Within DFT (PBE), trigonal ordered Mg0.25Hg0.25Zn0.5S (P3m1, No. 156) is found to have a C13 of 39.43 GPa, a C33 of 114.0 GPa, a C44 of 18.54 GPa, an isotropic Poisson ratio (VRH) of 0.333, a longitudinal sound velocity vl (polycrystalline) of 4.491 km s⁻¹ and a speed of sound (shear waves, polycrystal) of 2.248 km s⁻¹.
trigonal ordered W0.5Mo0.5O2 (P-3m1, No. 164) was studied in PBE+D3(BJ), where its C13 equals 9.31 GPa, its C33 equals 56.90 GPa, its C44 equals 10.00 GPa and its isotropic Poisson ratio (VRH) equals 0.268.
In2GaAlO6 (P-6m2) was studied in r2SCAN meta-GGA, where its C13 equals 143.2 GPa, its C33 equals 315.6 GPa, its C44 equals 112.2 GPa, its isotropic Poisson ratio (VRH) equals 0.306, its longitudinal sound velocity vl (polycrystalline) equals 7.183 km s⁻¹ and its speed of sound (shear waves, polycrystal) equals 3.798 km s⁻¹.
Within DFT-LDA, InAlS3 (R32) is found to have a C13 of 59.03 GPa, a C33 of 150.7 GPa, a C44 of 33.19 GPa, an isotropic Poisson ratio (VRH) of 0.323, a longitudinal sound velocity vl (polycrystalline) of 5.954 km s⁻¹ and a speed of sound (shear waves, polycrystal) of 3.047 km s⁻¹.
tetragonal ordered Mg0.5Cd0.25Zn0.25O (P4mm, No. 99) was studied in PW91, where its C13 equals 99.03 GPa, its C33 equals 184.3 GPa and its C44 equals 76.14 GPa.
trigonal YGa2N3 (P-3m1, No. 164) was studied in DFT (PBE), where its C13 equals 81.92 GPa, its C33 equals 367.1 GPa, its C44 equals 73.97 GPa, its isotropic Poisson ratio (VRH) equals 0.318, its longitudinal sound velocity vl (polycrystalline) equals 6.468 km s⁻¹ and its speed of sound (shear waves, polycrystal) equals 3.341 km s⁻¹.
trigonal ordered InSe0.75S0.25 (P3m1, No. 156) was studied in PBE+D3(BJ), where its C13 equals 13.71 GPa, its C33 equals 36.96 GPa and its C44 equals 11.17 GPa.
Within DFT (PBEsol), trigonal CdBe2N2 (P-3m1, No. 164) is found to have a C13 of 119.4 GPa, a C33 of 334.0 GPa, a C44 of 40.87 GPa, an isotropic Poisson ratio (VRH) of 0.325, a longitudinal sound velocity vl (polycrystalline) of 6.934 km s⁻¹ and a speed of sound (shear waves, polycrystal) of 3.530 km s⁻¹.